[harmonic transition-state theory on RPBE//rev-vdW-DF2] the reaction N2H4* → 2 NH2* on Ru(0001) precovered with 1.9 (EtCp) per nm², 1.59 nm² cell (remark: the reactant is unbound in this method, so this means little): log10(k_1/s⁻¹), forward step, T = 200 °C = 10.5, log10(k_1/s⁻¹), forward step, T = 300 °C = 11.0, log10(k_1/s⁻¹), forward step, T = 400 °C = 11.3
[harmonic transition-state theory on RPBE//rev-vdW-DF2] reaction MoO2(CH3C(O)CHC(CH2)O)(acac)* → MoO2(acac)* + CH3C(O)CHC(CH2)O* on Mo(321), acac: acetylacetonate (remark: the barrier may be far too high, as the path may not begin at the reactant's lowest pose; an earlier saddle may be higher): log10(k_1/s⁻¹), forward step, T = 200 °C = 5.9, log10(k_1/s⁻¹), forward step, T = 300 °C = 7.3, log10(k_1/s⁻¹), forward step, T = 400 °C = 8.2, 300 °C reverse rate constant per site at unit coverages, log10(k/s⁻¹) = -4.2